{"formula": "bare Ir(111)", "case": "Xe atom (bonded to Ir of the surface) of reacted XeF2 (split into Xe (on Ir) and 2 × F (on Ir)), coverage 0.98 per nm²", "xc": "r²SCAN+rVV10", "remark": "other products may be lower", "Xe–Ir(surf) bond length [Å]": 3.01, "height h above the top non-H atom of the adsorbate-free slab [Å]": 3.0}